* Zr2N2O [I4/mmm], +1.6% biaxial strain in the (001) plane: LAK energy relative to the unstrained cell 5.413 meV/atom, mean in-plane stress, positive in tension 3.167 GPa